Calculated properties

- LaZnPO (No. 166), uniaxially strained by -3% along [11-20]: PBEsol ΔE vs. the undeformed cell 7.764 meV/atom, applied uniaxial stress (σ > 0 for tension) -4.622 GPa
- ZnSe, uniaxially strained by -1.5% along [111]: PET-MAD-S 1.6 (machine-learned potential) ΔE vs. the undeformed cell 1.788 meV/atom, applied uniaxial stress (σ > 0 for tension) -1.593 GPa
- In6NP2As3 (No. 156), (0001) plane strained biaxially by -2%: PET-OMAD-S (machine-learned potential) ΔE vs. the undeformed cell 7.825 meV/atom, ⟨σ_∥⟩ (tension positive) -2.570 GPa
- K2TlTaSe4 (No. 121), ε_biax = -3.6% in the (001) plane, all other strains zero: r2SCAN ΔE vs. the undeformed cell 12.81 meV/atom, ⟨σ_∥⟩ (tension positive) -1.945 GPa
- InSnF5 (No. 71), (001) plane strained biaxially by -0.75%: AM05 ΔE vs. the undeformed cell 0.727 meV/atom, ⟨σ_∥⟩ (tension positive) -0.769 GPa
- IrAsTe (No. 31), (100) plane strained biaxially by -1%: r2SCAN ΔE vs. the undeformed cell 3.779 meV/atom, ⟨σ_∥⟩ (tension positive) -2.977 GPa
- InAlS3 (No. 160), ε_biax = +2.25% in the (0001) plane, all other strains zero: r2SCAN+D3(BJ) ΔE vs. the undeformed cell 10.64 meV/atom, ⟨σ_∥⟩ (tension positive) 3.409 GPa
- ordered Hf0.5Zr0.5O2 (No. 65), (100) plane strained biaxially by +1%: PBEsol ΔE vs. the undeformed cell 4.102 meV/atom, ⟨σ_∥⟩ (tension positive) 5.372 GPa
- Mg2CdHgS2Se2 (Pmm2), +1.5% biaxial strain in the (010) plane: PBEsol ΔE vs. the undeformed cell 2.895 meV/atom, ⟨σ_∥⟩ (tension positive) 1.221 GPa
- HfZrTiS6 (No. 8), uniaxially strained by +2.4% along [010]: rVV10 ΔE vs. the undeformed cell 4.783 meV/atom, applied uniaxial stress (σ > 0 for tension) 2.875 GPa
- PtSBr2 (P21/m), +1% biaxial strain in the (100) plane: LDA ΔE vs. the undeformed cell 0.806 meV/atom, ⟨σ_∥⟩ (tension positive) 0.573 GPa
- 4H-SnS2, under +5.4% shear between [0001] and [1-100]: rVV10 ΔE vs. the undeformed cell 2.009 meV/atom, shear stress 0.458 GPa
- L12 FePt3 (No. 221), +3% [110] uniaxial strain, lateral dimensions fixed: MEAM (force field) (remark: not the ground state) ΔE vs. the undeformed cell 13.12 meV/atom, applied uniaxial stress (σ > 0 for tension) 9.332 GPa
- ordered Mg0.5Zn0.5S (No. 122), uniaxially strained by +3% along [110]: PBEsol ΔE vs. the undeformed cell 3.578 meV/atom, applied uniaxial stress (σ > 0 for tension) 1.821 GPa
- chalcopyrite ZnSiN2, (110) plane strained biaxially by +1%: PET-MAD-S 1.6 (machine-learned potential) ΔE vs. the undeformed cell 2.879 meV/atom, ⟨σ_∥⟩ (tension positive) 4.322 GPa
- CuAu-type CuInSe2, ε_biax = +3% in the (001) plane, all other strains zero: rSCAN ΔE vs. the undeformed cell 17.07 meV/atom, ⟨σ_∥⟩ (tension positive) 3.527 GPa